cubic Ti-Nb-Mo-Cu compound TiNbMoCu in #216, under biaxial strain of -1% in the (001) plane; HSEsol; computed band gap: 0.00 eV
sphalerite-type CdTe; RS-DDH; computed band gap: 1.48 eV [observed: band gap 1.5 eV (bulk)]